{"formula": "trigonal Li2TeCl6", "sg": "P-31m", "case": "2D sheet, 1 layer", "xc": "vdW-DF3-opt1", "hole eff. mass (directional harmonic avg.) [m₀]": 2.856}
{"formula": "(10-10)-oriented hexagonal Ti7Ni3 surface", "sg": "P63mc", "case": "13.5 Å film", "xc": "r²SCAN", "electronic density of states near the Fermi level (within about 0.2 eV) [states/eV per atom]": 1.163}